Simulation summary

| Crystal | Space group | System | Theory | Remark | Result |
|---|---|---|---|---|---|
| Si | - | Ge-Si pair (Ge_{Si}–Si_{i}), total magnetic moment 1 μB for q = +1 and 0 μB for q = 0, metastable configuration at q = +1 | HISS | it has rearranged away from the named sites; one charge is never the lowest (negative U); such values missed their lab check | relaxation energy (charge +1, from the geometry of charge 0) 0.28 eV; Huang Rhys factor (charge +1, from the geometry of charge 0) 24; effective phonon energy (charge +1, along the +1/0 configuration coordinate) 11 meV; relaxation energy (charge 0, from the geometry of charge +1) 0.33 eV; Huang Rhys factor (charge 0, from the geometry of charge +1) 22; effective phonon energy (charge 0, along the +1/0 configuration coordinate) 15 meV |
| GaP | - | Ir substitutional on Ga (IrGa), total spin moment of 1 μB in the +1 charge state and 0 μB in the 0 charge state | DFT (r2SCAN) | the spin is unsure; such values missed their lab check | relaxation energy (charge +1, from the geometry of charge 0) 0.22 eV; Huang Rhys factor (charge +1, from the geometry of charge 0) 20; effective phonon energy (charge +1, along the +1/0 configuration coordinate) 10 meV; relaxation energy (charge 0, from the geometry of charge +1) 0.22 eV; Huang Rhys factor (charge 0, from the geometry of charge +1) 15; effective phonon energy (charge 0, along the +1/0 configuration coordinate) 13 meV |
| m-ZrO2 | - | Ni substitutional on Zr (NiZr), total spin moment of 2 μB in the -2 charge state and 1 μB in the -3 charge state | DD-r²SCAN | such values missed their lab check | relaxation energy (charge -2, from the geometry of charge -3) 1.57 eV |
| cubic In2O3 | - | Ca substitutional on In (CaIn), In site with 6 O ligands, mean bond length 2.18 Å, net spin moment 2 μB when the charge is +1 and 1 μB when it is 0 | DD-r²SCAN | the same atoms are lower as another defect; from an extrapolated curve; such values missed their lab check | relaxation energy (charge +1, from the geometry of charge 0) 0.94 eV; Huang Rhys factor (charge +1, from the geometry of charge 0) 32 |
| rutile SnO2 | P42/mnm | vacancy of O, net spin 1 μB at charge +1 and 0 μB at charge 0 | hybrid DFT (HSE06) | such values missed their lab check | relaxation energy (charge +1, from the geometry of charge 0) 0.94 eV; Huang Rhys factor (charge +1, from the geometry of charge 0) 38; effective phonon energy (charge +1, along the +1/0 configuration coordinate) 19 meV; effective phonon energy (charge 0, along the +1/0 configuration coordinate) 20 meV; emission width at 0 K (hole capture at charge 0) 0.46 eV |
| InGaZnO4 | P2/m | N on O's site next to Zn on Ga's site, with its cations ordered, on the O site with 2 Ga + 2 Zn neighbours at a mean 1.99 Å, net spin 2 μB at charge +2 and 1 μB at charge +1, in a metastable form at charge +2 | DFT (r2SCAN) | one charge is never the lowest (negative U); from an extrapolated curve; such values missed their lab check | relaxation energy (charge +2, from the geometry of charge +1) 0.83 eV; Huang Rhys factor (charge +2, from the geometry of charge +1) 32 |
| α-Al2O3 | R-3c | Zn on Al's site next to interstitial H, net spin 0 μB at charge 0 and 1 μB at charge -1, in a metastable form at charge -1 | DFT (r2SCAN) | one charge is never the lowest (negative U); such values missed their lab check | relaxation energy (charge 0, from the geometry of charge -1) 4.30 eV |
| AlN | - | Si-vacancy pair (SiAl–VAl), total spin moment of 2 μB in the 0 charge state and 1 μB in the -1 charge state | HISS | such values missed their lab check | relaxation energy (charge 0, from the geometry of charge -1) 0.88 eV; Huang Rhys factor (charge 0, from the geometry of charge -1) 13; effective phonon energy (charge 0, along the 0/-1 configuration coordinate) 60 meV; relaxation energy (charge -1, from the geometry of charge 0) 0.91 eV; Huang Rhys factor (charge -1, from the geometry of charge 0) 13; effective phonon energy (charge -1, along the 0/-1 configuration coordinate) 64 meV |
| 3C-SiC | - | Pt substitutional on Si (PtSi), total spin moment of 0 μB in the +2 charge state and 1 μB in the +1 charge state | DD-r²SCAN | the same atoms are lower as another defect; such values missed their lab check | relaxation energy (charge +2, from the geometry of charge +1) 0.29 eV; Huang Rhys factor (charge +2, from the geometry of charge +1) 4.4; effective phonon energy (charge +2, along the +2/+1 configuration coordinate) 56 meV; relaxation energy (charge +1, from the geometry of charge +2) 0.28 eV; Huang Rhys factor (charge +1, from the geometry of charge +2) 4.0; effective phonon energy (charge +1, along the +2/+1 configuration coordinate) 59 meV |
| rhombohedral LaAlO3 | R-3c | N substitutional on O (NO), total magnetic moment 0 μB for q = +3 and 1 μB for q = +2, metastable configuration at q = +3 | hybrid DFT (HSE06) | a lower electronic state was found; one charge is never the lowest (negative U); from an extrapolated curve; such values missed their lab check | relaxation energy (charge +2, from the geometry of charge +3) 5.29 eV |
| MgO | Fm-3m | Cd on Mg's site, net spin 1 μB at charge +1 and 0 μB at charge 0 | HISS | such values missed their lab check | relaxation energy (charge +1, from the geometry of charge 0) 0.88 eV; Huang Rhys factor (charge +1, from the geometry of charge 0) 12; effective phonon energy (charge +1, along the +1/0 configuration coordinate) 62 meV; relaxation energy (charge 0, from the geometry of charge +1) 1.01 eV; Huang Rhys factor (charge 0, from the geometry of charge +1) 13; effective phonon energy (charge 0, along the +1/0 configuration coordinate) 69 meV |
| β-Ga2O3 | C2/m | Be substitutional on Ga (BeGa), Ga site with 4 O ligands, mean bond length 1.84 Å, net spin moment 2 μB when the charge is +1 and 1 μB when it is 0 | DD-r²SCAN | the same atoms are lower as another defect; such values missed their lab check | relaxation energy (charge +1, from the geometry of charge 0) 1.33 eV; Huang Rhys factor (charge +1, from the geometry of charge 0) 33; effective phonon energy (charge +1, along the +1/0 configuration coordinate) 35 meV; relaxation energy (charge 0, from the geometry of charge +1) 1.52 eV; Huang Rhys factor (charge 0, from the geometry of charge +1) 35; effective phonon energy (charge 0, along the +1/0 configuration coordinate) 39 meV |
| wurtzite GaN | P63mc | O on N's site next to a vacancy of Ga, net spin 1 μB at charge +1 and 2 μB at charge 0 | DFT (r2SCAN) | the spin is unsure; may be a broken-symmetry spin state; such values missed their lab check | relaxation energy (charge +1, from the geometry of charge 0) 0.34 eV; Huang Rhys factor (charge +1, from the geometry of charge 0) 7.9; effective phonon energy (charge +1, along the +1/0 configuration coordinate) 31 meV; relaxation energy (charge 0, from the geometry of charge +1) 0.35 eV; Huang Rhys factor (charge 0, from the geometry of charge +1) 8.2; effective phonon energy (charge 0, along the +1/0 configuration coordinate) 31 meV |
| monoclinic HfO2 | P2_1/c | vacancy-vacancy pair (VHf–VO), O site surrounded by 3 Hf atoms averaging 2.08 Å away, m_tot(q = 0) = 0 μB, m_tot(q = -1) = 1 μB, q = 0 not in its ground-state configuration | DD-r²SCAN | a lower electronic state was found; one charge is never the lowest (negative U); such values missed their lab check | relaxation energy (charge 0, from the geometry of charge -1) 2.98 eV; relaxation energy (charge -1, from the geometry of charge 0) 4.25 eV |
| wurtzite ZnO | P63mc | Sn on Zn's site, net spin 0 μB at charge +2 and 1 μB at charge +1 | DD-r²SCAN | from an extrapolated curve; such values missed their lab check | relaxation energy (charge +1, from the geometry of charge +2) 0.41 eV; Huang Rhys factor (charge +1, from the geometry of charge +2) 9.4 |
| anatase TiO2 | I4_1/amd | Al substitutional on Ti (AlTi), total spin moment of 1 μB in the 0 charge state and 0 μB in the -1 charge state | hybrid DFT (HSE06) | the same atoms are lower as another defect; from an extrapolated curve; such values missed their lab check | relaxation energy (charge 0, from the geometry of charge -1) 1.15 eV; Huang Rhys factor (charge 0, from the geometry of charge -1) 24 |
| β-Si3N4 | P63/m | C on N's site next to interstitial H, on the N site with 3 Si neighbours at a mean 1.73 Å, net spin 0 μB at charge +2 and 1 μB at charge +1, in a metastable form at charge +1 | HISS | one charge is never the lowest (negative U); the pair isn't bound at some charges; such values missed their lab check | relaxation energy (charge +2, from the geometry of charge +1) 1.63 eV; relaxation energy (charge +1, from the geometry of charge +2) 3.76 eV |
| HfZrO4 | Pc | Sc-vacancy pair (ScHf–VO), at an O site coordinated by 2 Hf and 1 Zr (mean distance 2.11 Å), magnetic moment 1 μB in charge state 0 and 0 μB in charge state -1, metastable configuration in charge state -1 | HISS | such values missed their lab check | relaxation energy (charge 0, from the geometry of charge -1) 1.00 eV; Huang Rhys factor (charge 0, from the geometry of charge -1) 25; effective phonon energy (charge 0, along the 0/-1 configuration coordinate) 32 meV; relaxation energy (charge -1, from the geometry of charge 0) 0.91 eV; Huang Rhys factor (charge -1, from the geometry of charge 0) 24; effective phonon energy (charge -1, along the 0/-1 configuration coordinate) 31 meV |
| C | Fd-3m | S on C's site, net spin 0 μB at charge +2 and 1 μB at charge +1 | DFT (r2SCAN) | such values missed their lab check | relaxation energy (charge +2, from the geometry of charge +1) 0.50 eV; Huang Rhys factor (charge +2, from the geometry of charge +1) 6.8; effective phonon energy (charge +2, along the +2/+1 configuration coordinate) 74 meV; relaxation energy (charge +1, from the geometry of charge +2) 0.39 eV; Huang Rhys factor (charge +1, from the geometry of charge +2) 6.1; effective phonon energy (charge +1, along the +2/+1 configuration coordinate) 64 meV |
| cubic Y2O3 | - | Cl substitutional on O (ClO), total spin moment of 1 μB in the 0 charge state and 2 μB in the -1 charge state | hybrid DFT (HSE06) | from an extrapolated curve; such values missed their lab check | relaxation energy (charge -1, from the geometry of charge 0) 1.18 eV; Huang Rhys factor (charge -1, from the geometry of charge 0) 31 |